Relaxed structures from a DFT study of these cases, among others:
- a bilayer of MoSiGeN4 (N-Si-N-Mo-N-Ge-N from the bottom) on MoSiGeN4 (N-Ge-N-Mo-N-Si-N from the bottom) in AbBcBbA BaAcAaB stacking; sites lettered from the bottom, anions in capitals
- a bilayer of MoSiGeN4 (N-Si-N-Mo-N-Ge-N from the bottom) on MoSiGeN4 (N-Ge-N-Mo-N-Si-N from the bottom) in AbBcBbA CbBaBbC stacking; sites lettered from the bottom, anions in capitals
- a bilayer of MoSiGeN4 (N-Si-N-Mo-N-Ge-N from the bottom) on MoSiGeN4 (N-Ge-N-Mo-N-Si-N from the bottom) midway between AbBcBbA BaAcAaB and AbBcBbA CbBaBbC stacking; sites lettered from the bottom, anions in capitals
- a bilayer of MoSiGeN4 (N-Si-N-Mo-N-Ge-N from the bottom) on MoSiGeN4 (N-Ge-N-Mo-N-Si-N from the bottom) in AbBcBbA AcCbCcA stacking; sites lettered from the bottom, anions in capitals
- a bilayer of MoSiGeN4 (N-Si-N-Mo-N-Ge-N from the bottom) on MoSiGeN4 (N-Ge-N-Mo-N-Si-N from the bottom) sliding from AbBcBbA BaAcAaB to AbBcBbA CbBaBbC stacking; sites lettered from the bottom, anions in capitals
- a bilayer of MoSiGeN4 (N-Si-N-Mo-N-Ge-N from the bottom) on MoSiGeN4 (N-Ge-N-Mo-N-Si-N from the bottom) with its upper layer shifted 1/6 of the cell's long diagonal from AbBcBbA AcCbCcA stacking; sites lettered from the bottom, anions in capitals
- a bilayer of MoSiGeN4 (N-Si-N-Mo-N-Ge-N from the bottom) on MoSiGeN4 (N-Ge-N-Mo-N-Si-N from the bottom) with its upper layer shifted 5/12 of the cell's long diagonal from AbBcBbA AcCbCcA stacking; sites lettered from the bottom, anions in capitals
- a bilayer of MoSiGeN4 (N-Si-N-Mo-N-Ge-N from the bottom) on MoSiGeN4 (N-Ge-N-Mo-N-Si-N from the bottom) with its upper layer shifted 7/12 of the cell's long diagonal from AbBcBbA AcCbCcA stacking; sites lettered from the bottom, anions in capitals

They can include metastable forms, forms that only their symmetry keeps from distorting, and reference structures, such as a clean host or a free molecule. Many lattices were held, and may come from another functional.

A free-standing sheet (2 Ge, 2 Mo, 8 N and 2 Si atoms), relaxed in r2SCAN+rVV10:
14
Lattice="2.548 -1.4711 0 2.548 1.4711 0 0 0 32" pbc="T T F"
N 0 0 7.108
Ge 1.699 0 7.736
N 1.699 0 9.587
Mo 3.397 0 10.815
N 1.699 0 12.047
Si 1.699 0 13.784
N 0 0 14.258
N 0 0 17.742
Si 3.397 0 18.216
N 3.397 0 19.953
Mo 1.699 0 21.185
N 3.397 0 22.413
Ge 3.397 0 24.264
N 0 0 24.892

A free-standing sheet (2 Ge, 2 Mo, 8 N and 2 Si atoms), relaxed in r2SCAN+rVV10 with the layers' lateral shift held:
14
Lattice="2.548 -1.4711 0 2.548 1.4711 0 0 0 32" pbc="T T F"
N 0.014 0 7.241
Ge 1.713 0 7.87
N 1.703 0 9.721
Mo 3.4 0 10.948
N 1.698 0 12.18
Si 1.683 0 13.917
N 5.078 0 14.39
N 0.867 0 17.61
Si 4.263 0 18.083
N 4.248 0 19.82
Mo 2.546 0 21.052
N 4.242 0 22.279
Ge 4.233 0 24.13
N 0.835 0 24.759

A free-standing sheet (2 Ge, 2 Mo, 8 N and 2 Si atoms), relaxed in r2SCAN+rVV10:
14
Lattice="2.548 -1.4711 0 2.548 1.4711 0 0 0 32" pbc="T T F"
N 0 0 7.422
Ge 1.699 0 8.05
N 1.699 0 9.901
Mo 3.397 0 11.129
N 1.699 0 12.361
Si 1.699 0 14.098
N 0 0 14.568
N 1.699 0 17.432
Si 0 0 17.902
N 0 0 19.639
Mo 3.397 0 20.871
N 0 0 22.099
Ge 0 0 23.95
N 1.699 0 24.578

A free-standing sheet (2 Ge, 2 Mo, 8 N and 2 Si atoms), relaxed in r2SCAN+rVV10 with the layers' lateral shift held:
14
Lattice="2.548 -1.4711 0 2.548 1.4711 0 0 0 32" pbc="T T F"
N 5.084 0 7.377
Ge 1.686 0 8.006
N 1.695 0 9.857
Mo 3.396 0 11.084
N 1.7 0 12.316
Si 1.712 0 14.053
N 0.015 0 14.525
N 2.109 0 17.475
Si 0.411 0 17.947
N 0.424 0 19.684
Mo 3.824 0 20.916
N 0.428 0 22.143
Ge 0.437 0 23.994
N 2.136 0 24.623

A free-standing sheet (2 Ge, 2 Mo, 8 N and 2 Si atoms), relaxed in r2SCAN+rVV10 with the layers' lateral shift held:
14
Lattice="2.548 -1.4711 0 2.548 1.4711 0 0 0 32" pbc="T T F"
N 5.089 0 7.299
Ge 1.691 0 7.927
N 1.696 0 9.779
Mo 3.396 0 11.006
N 1.699 0 12.238
Si 1.707 0 13.976
N 0.009 0 14.449
N 2.539 0 17.551
Si 0.841 0 18.024
N 0.849 0 19.762
Mo 4.248 0 20.994
N 0.852 0 22.221
Ge 0.857 0 24.073
N 2.555 0 24.701

A free-standing sheet (2 Ge, 2 Mo, 8 N and 2 Si atoms), relaxed in r2SCAN+rVV10 with the layers' lateral shift held:
14
Lattice="2.548 -1.4711 0 2.548 1.4711 0 0 0 32" pbc="T T F"
N 5.095 0 7.286
Ge 1.697 0 7.914
N 1.698 0 9.765
Mo 3.397 0 10.993
N 1.699 0 12.224
Si 1.701 0 13.961
N 0.001 0 14.435
N 2.971 0 17.565
Si 1.272 0 18.039
N 1.274 0 19.776
Mo 4.672 0 21.007
N 1.274 0 22.235
Ge 1.275 0 24.086
N 2.974 0 24.714

A free-standing sheet (2 Ge, 2 Mo, 8 N and 2 Si atoms), relaxed in r2SCAN+rVV10:
14
Lattice="2.548 -1.4711 0 2.548 1.4711 0 0 0 32" pbc="T T F"
N 0 0 7.287
Ge 1.699 0 7.915
N 1.699 0 9.766
Mo 3.397 0 10.994
N 1.699 0 12.226
Si 1.699 0 13.963
N 0 0 14.437
N 3.397 0 17.563
Si 1.699 0 18.037
N 1.699 0 19.774
Mo 0 0 21.006
N 1.699 0 22.234
Ge 1.699 0 24.085
N 3.397 0 24.713

A free-standing sheet (2 Ge, 2 Mo, 8 N and 2 Si atoms), relaxed in r2SCAN+rVV10 with the layers' lateral shift held:
14
Lattice="2.548 -1.4711 0 2.548 1.4711 0 0 0 32" pbc="T T F"
N 5.088 0 7.201
Ge 1.691 0 7.829
N 1.697 0 9.68
Mo 3.397 0 10.908
N 1.7 0 12.14
Si 1.707 0 13.877
N 0.009 0 14.351
N 4.237 0 17.649
Si 2.54 0 18.123
N 2.547 0 19.86
Mo 0.85 0 21.092
N 2.55 0 22.32
Ge 2.556 0 24.171
N 4.254 0 24.799

A free-standing sheet (2 Ge, 2 Mo, 8 N and 2 Si atoms), relaxed in rev-vdW-DF2:
14
Lattice="2.5592 -1.4775 0 2.5592 1.4775 0 0 0 32" pbc="T T F"
N 0 0 7.062
Ge 1.706 0 7.704
N 1.706 0 9.569
Mo 3.412 0 10.796
N 1.706 0 12.027
Si 1.706 0 13.775
N 0 0 14.255
N 0 0 17.745
Si 3.412 0 18.225
N 3.412 0 19.973
Mo 1.706 0 21.204
N 3.412 0 22.431
Ge 3.412 0 24.296
N 0 0 24.938

A free-standing sheet (2 Ge, 2 Mo, 8 N and 2 Si atoms), relaxed in rev-vdW-DF2 with the layers' lateral shift held:
14
Lattice="2.5592 -1.4775 0 2.5592 1.4775 0 0 0 32" pbc="T T F"
N 0.015 0 7.192
Ge 1.721 0 7.834
N 1.71 0 9.699
Mo 3.414 0 10.926
N 1.705 0 12.157
Si 1.69 0 13.905
N 5.1 0 14.385
N 0.871 0 17.615
Si 4.281 0 18.095
N 4.267 0 19.843
Mo 2.557 0 21.074
N 4.261 0 22.301
Ge 4.25 0 24.166
N 0.838 0 24.808

A free-standing sheet (2 Ge, 2 Mo, 8 N and 2 Si atoms), relaxed in rev-vdW-DF2:
14
Lattice="2.5592 -1.4775 0 2.5592 1.4775 0 0 0 32" pbc="T T F"
N 0 0 7.383
Ge 1.706 0 8.026
N 1.706 0 9.891
Mo 3.412 0 11.117
N 1.706 0 12.348
Si 1.706 0 14.096
N 0 0 14.573
N 1.706 0 17.427
Si 0 0 17.904
N 0 0 19.652
Mo 3.412 0 20.883
N 0 0 22.109
Ge 0 0 23.974
N 1.706 0 24.617

A free-standing sheet (2 Ge, 2 Mo, 8 N and 2 Si atoms), relaxed in rev-vdW-DF2 with the layers' lateral shift held:
14
Lattice="2.5592 -1.4775 0 2.5592 1.4775 0 0 0 32" pbc="T T F"
N 5.106 0 7.336
Ge 1.694 0 7.979
N 1.702 0 9.844
Mo 3.411 0 11.07
N 1.707 0 12.301
Si 1.72 0 14.049
N 0.015 0 14.528
N 2.117 0 17.472
Si 0.412 0 17.951
N 0.426 0 19.699
Mo 3.84 0 20.93
N 0.43 0 22.156
Ge 0.439 0 24.021
N 2.145 0 24.664

A free-standing sheet (2 Ge, 2 Mo, 8 N and 2 Si atoms), relaxed in rev-vdW-DF2 with the layers' lateral shift held:
14
Lattice="2.5592 -1.4775 0 2.5592 1.4775 0 0 0 32" pbc="T T F"
N 5.11 0 7.262
Ge 1.698 0 7.905
N 1.704 0 9.77
Mo 3.411 0 10.997
N 1.707 0 12.227
Si 1.716 0 13.975
N 0.01 0 14.455
N 2.549 0 17.545
Si 0.843 0 18.025
N 0.852 0 19.773
Mo 4.266 0 21.003
N 0.855 0 22.23
Ge 0.861 0 24.095
N 2.567 0 24.738

A free-standing sheet (2 Ge, 2 Mo, 8 N and 2 Si atoms), relaxed in rev-vdW-DF2 with the layers' lateral shift held:
14
Lattice="2.5592 -1.4775 0 2.5592 1.4775 0 0 0 32" pbc="T T F"
N 5.117 0 7.235
Ge 1.705 0 7.877
N 1.706 0 9.742
Mo 3.412 0 10.969
N 1.706 0 12.2
Si 1.708 0 13.947
N 0.002 0 14.429
N 2.984 0 17.571
Si 1.277 0 18.053
N 1.28 0 19.8
Mo 4.692 0 21.031
N 1.28 0 22.258
Ge 1.281 0 24.123
N 2.987 0 24.765

A free-standing sheet (2 Ge, 2 Mo, 8 N and 2 Si atoms), relaxed in rev-vdW-DF2:
14
Lattice="2.5592 -1.4775 0 2.5592 1.4775 0 0 0 32" pbc="T T F"
N 0 0 7.238
Ge 1.706 0 7.88
N 1.706 0 9.745
Mo 3.412 0 10.972
N 1.706 0 12.203
Si 1.706 0 13.95
N 0 0 14.432
N 3.412 0 17.568
Si 1.706 0 18.05
N 1.706 0 19.797
Mo 0 0 21.028
N 1.706 0 22.255
Ge 1.706 0 24.12
N 3.412 0 24.762

A free-standing sheet (2 Ge, 2 Mo, 8 N and 2 Si atoms), relaxed in rev-vdW-DF2 with the layers' lateral shift held:
14
Lattice="2.5592 -1.4775 0 2.5592 1.4775 0 0 0 32" pbc="T T F"
N 5.111 0 7.155
Ge 1.699 0 7.798
N 1.704 0 9.663
Mo 3.411 0 10.889
N 1.707 0 12.12
Si 1.713 0 13.868
N 0.009 0 14.349
N 4.257 0 17.651
Si 2.552 0 18.132
N 2.558 0 19.88
Mo 0.854 0 21.111
N 2.561 0 22.337
Ge 2.566 0 24.202
N 4.272 0 24.845

A free-standing sheet (2 Ge, 2 Mo, 8 N and 2 Si atoms), relaxed in optB86b-vdW:
14
Lattice="2.5577 -1.4767 0 2.5577 1.4767 0 0 0 32" pbc="T T F"
N 0 0 7.066
Ge 1.705 0 7.711
N 1.705 0 9.574
Mo 3.41 0 10.801
N 1.705 0 12.032
Si 1.705 0 13.781
N 0 0 14.264
N 0 0 17.736
Si 3.41 0 18.219
N 3.41 0 19.968
Mo 1.705 0 21.199
N 3.41 0 22.426
Ge 3.41 0 24.289
N 0 0 24.934

A free-standing sheet (2 Ge, 2 Mo, 8 N and 2 Si atoms), relaxed in optB86b-vdW with the layers' lateral shift held:
14
Lattice="2.5577 -1.4767 0 2.5577 1.4767 0 0 0 32" pbc="T T F"
N 0.015 0 7.193
Ge 1.72 0 7.838
N 1.709 0 9.701
Mo 3.412 0 10.928
N 1.704 0 12.16
Si 1.688 0 13.908
N 5.097 0 14.391
N 0.871 0 17.609
Si 4.28 0 18.092
N 4.264 0 19.84
Mo 2.556 0 21.072
N 4.259 0 22.299
Ge 4.248 0 24.162
N 0.837 0 24.807

A free-standing sheet (2 Ge, 2 Mo, 8 N and 2 Si atoms), relaxed in optB86b-vdW:
14
Lattice="2.5577 -1.4767 0 2.5577 1.4767 0 0 0 32" pbc="T T F"
N 0 0 7.382
Ge 1.705 0 8.027
N 1.705 0 9.89
Mo 3.41 0 11.117
N 1.705 0 12.348
Si 1.705 0 14.096
N 0 0 14.576
N 1.705 0 17.424
Si 0 0 17.904
N 0 0 19.652
Mo 3.41 0 20.883
N 0 0 22.11
Ge 0 0 23.973
N 1.705 0 24.618

A free-standing sheet (2 Ge, 2 Mo, 8 N and 2 Si atoms), relaxed in optB86b-vdW with the layers' lateral shift held:
14
Lattice="2.5577 -1.4767 0 2.5577 1.4767 0 0 0 32" pbc="T T F"
N 5.103 0 7.336
Ge 1.692 0 7.981
N 1.702 0 9.844
Mo 3.409 0 11.071
N 1.706 0 12.302
Si 1.72 0 14.05
N 0.015 0 14.532
N 2.116 0 17.468
Si 0.412 0 17.95
N 0.425 0 19.698
Mo 3.838 0 20.929
N 0.43 0 22.156
Ge 0.439 0 24.019
N 2.144 0 24.664

A free-standing sheet (2 Ge, 2 Mo, 8 N and 2 Si atoms), relaxed in optB86b-vdW with the layers' lateral shift held:
14
Lattice="2.5577 -1.4767 0 2.5577 1.4767 0 0 0 32" pbc="T T F"
N 5.107 0 7.262
Ge 1.697 0 7.907
N 1.703 0 9.77
Mo 3.409 0 10.997
N 1.706 0 12.228
Si 1.715 0 13.977
N 0.01 0 14.46
N 2.548 0 17.54
Si 0.843 0 18.023
N 0.852 0 19.772
Mo 4.264 0 21.003
N 0.855 0 22.23
Ge 0.861 0 24.093
N 2.566 0 24.738

A free-standing sheet (2 Ge, 2 Mo, 8 N and 2 Si atoms), relaxed in optB86b-vdW with the layers' lateral shift held:
14
Lattice="2.5577 -1.4767 0 2.5577 1.4767 0 0 0 32" pbc="T T F"
N 5.114 0 7.236
Ge 1.704 0 7.881
N 1.705 0 9.744
Mo 3.41 0 10.971
N 1.705 0 12.203
Si 1.707 0 13.951
N 0.002 0 14.435
N 2.982 0 17.565
Si 1.277 0 18.049
N 1.279 0 19.797
Mo 4.689 0 21.029
N 1.279 0 22.256
Ge 1.28 0 24.119
N 2.985 0 24.764

A free-standing sheet (2 Ge, 2 Mo, 8 N and 2 Si atoms), relaxed in optB86b-vdW:
14
Lattice="2.5577 -1.4767 0 2.5577 1.4767 0 0 0 32" pbc="T T F"
N 0 0 7.239
Ge 1.705 0 7.884
N 1.705 0 9.747
Mo 3.41 0 10.974
N 1.705 0 12.205
Si 1.705 0 13.953
N 0 0 14.438
N 3.41 0 17.562
Si 1.705 0 18.047
N 1.705 0 19.795
Mo 0 0 21.026
N 1.705 0 22.253
Ge 1.705 0 24.116
N 3.41 0 24.761

A free-standing sheet (2 Ge, 2 Mo, 8 N and 2 Si atoms), relaxed in optB86b-vdW with the layers' lateral shift held:
14
Lattice="2.5577 -1.4767 0 2.5577 1.4767 0 0 0 32" pbc="T T F"
N 5.108 0 7.159
Ge 1.697 0 7.804
N 1.703 0 9.667
Mo 3.41 0 10.894
N 1.706 0 12.125
Si 1.713 0 13.873
N 0.009 0 14.357
N 4.253 0 17.643
Si 2.55 0 18.127
N 2.557 0 19.875
Mo 0.853 0 21.106
N 2.56 0 22.333
Ge 2.566 0 24.196
N 4.271 0 24.841

A free-standing sheet (2 Ge, 2 Mo, 8 N and 2 Si atoms), relaxed in LDA:
14
Lattice="2.5351 -1.4637 0 2.5351 1.4637 0 0 0 32" pbc="T T F"
N 0 0 7.072
Ge 1.69 0 7.698
N 1.69 0 9.543
Mo 3.38 0 10.756
N 1.69 0 11.972
Si 1.69 0 13.707
N 0 0 14.182
N 0 0 17.818
Si 3.38 0 18.293
N 3.38 0 20.028
Mo 1.69 0 21.244
N 3.38 0 22.457
Ge 3.38 0 24.302
N 0 0 24.928

A free-standing sheet (2 Ge, 2 Mo, 8 N and 2 Si atoms), relaxed in LDA with the layers' lateral shift held:
14
Lattice="2.5351 -1.4637 0 2.5351 1.4637 0 0 0 32" pbc="T T F"
N 0.011 0 7.248
Ge 1.702 0 7.874
N 1.693 0 9.72
Mo 3.381 0 10.932
N 1.689 0 12.148
Si 1.678 0 13.884
N 5.057 0 14.357
N 0.859 0 17.643
Si 4.238 0 18.116
N 4.226 0 19.852
Mo 2.534 0 21.068
N 4.222 0 22.28
Ge 4.214 0 24.126
N 0.834 0 24.752

A free-standing sheet (2 Ge, 2 Mo, 8 N and 2 Si atoms), relaxed in LDA:
14
Lattice="2.5351 -1.4637 0 2.5351 1.4637 0 0 0 32" pbc="T T F"
N 0 0 7.497
Ge 1.69 0 8.122
N 1.69 0 9.968
Mo 3.38 0 11.18
N 1.69 0 12.396
Si 1.69 0 14.132
N 0 0 14.601
N 1.69 0 17.399
Si 0 0 17.868
N 0 0 19.604
Mo 3.38 0 20.82
N 0 0 22.032
Ge 0 0 23.878
N 1.69 0 24.503

A free-standing sheet (2 Ge, 2 Mo, 8 N and 2 Si atoms), relaxed in LDA with the layers' lateral shift held:
14
Lattice="2.5351 -1.4637 0 2.5351 1.4637 0 0 0 32" pbc="T T F"
N 5.057 0 7.435
Ge 1.677 0 8.061
N 1.687 0 9.906
Mo 3.378 0 11.119
N 1.691 0 12.335
Si 1.705 0 14.07
N 0.016 0 14.542
N 2.097 0 17.458
Si 0.408 0 17.93
N 0.422 0 19.665
Mo 3.804 0 20.881
N 0.426 0 22.094
Ge 0.435 0 23.939
N 2.125 0 24.565

A free-standing sheet (2 Ge, 2 Mo, 8 N and 2 Si atoms), relaxed in LDA with the layers' lateral shift held:
14
Lattice="2.5351 -1.4637 0 2.5351 1.4637 0 0 0 32" pbc="T T F"
N 5.063 0 7.337
Ge 1.683 0 7.963
N 1.688 0 9.809
Mo 3.379 0 11.021
N 1.69 0 12.237
Si 1.699 0 13.972
N 0.009 0 14.446
N 2.526 0 17.554
Si 0.836 0 18.028
N 0.845 0 19.763
Mo 4.226 0 20.979
N 0.847 0 22.191
Ge 0.853 0 24.037
N 2.543 0 24.663

A free-standing sheet (2 Ge, 2 Mo, 8 N and 2 Si atoms), relaxed in LDA with the layers' lateral shift held:
14
Lattice="2.5351 -1.4637 0 2.5351 1.4637 0 0 0 32" pbc="T T F"
N 5.069 0 7.293
Ge 1.688 0 7.918
N 1.69 0 9.764
Mo 3.38 0 10.977
N 1.69 0 12.193
Si 1.692 0 13.928
N 0.002 0 14.402
N 2.956 0 17.598
Si 1.265 0 18.072
N 1.268 0 19.807
Mo 4.648 0 21.023
N 1.268 0 22.236
Ge 1.269 0 24.082
N 2.959 0 24.707

A free-standing sheet (2 Ge, 2 Mo, 8 N and 2 Si atoms), relaxed in LDA:
14
Lattice="2.5351 -1.4637 0 2.5351 1.4637 0 0 0 32" pbc="T T F"
N 0 0 7.293
Ge 1.69 0 7.919
N 1.69 0 9.764
Mo 3.38 0 10.977
N 1.69 0 12.193
Si 1.69 0 13.928
N 0 0 14.402
N 3.38 0 17.598
Si 1.69 0 18.072
N 1.69 0 19.807
Mo 0 0 21.023
N 1.69 0 22.236
Ge 1.69 0 24.081
N 3.38 0 24.707

A free-standing sheet (2 Ge, 2 Mo, 8 N and 2 Si atoms), relaxed in LDA with the layers' lateral shift held:
14
Lattice="2.5351 -1.4637 0 2.5351 1.4637 0 0 0 32" pbc="T T F"
N 5.066 0 7.196
Ge 1.685 0 7.822
N 1.689 0 9.667
Mo 3.38 0 10.88
N 1.691 0 12.096
Si 1.695 0 13.831
N 0.006 0 14.305
N 4.22 0 17.695
Si 2.53 0 18.169
N 2.534 0 19.904
Mo 0.845 0 21.12
N 2.536 0 22.333
Ge 2.54 0 24.178
N 4.23 0 24.804

A free-standing sheet (2 Ge, 2 Mo, 8 N and 2 Si atoms), relaxed in r2SCAN+rVV10 with the layers' lateral shift held:
14
Lattice="2.548 -1.4711 0 2.548 1.4711 0 0 0 32" pbc="T T F"
N 2.542 1.461 7.282
Ge 1.693 -0.01 7.91
N 1.697 -0.003 9.761
Mo 3.396 -0.002 10.989
N 1.699 0 12.22
Si 1.706 0.011 13.957
N 2.555 -1.459 14.431
N 2.541 0.355 17.569
Si 0.842 0.357 18.043
N 0.849 0.368 19.78
Mo 4.248 0.369 21.011
N 0.851 0.371 22.239
Ge 0.855 0.377 24.09
N 2.554 0.378 24.718
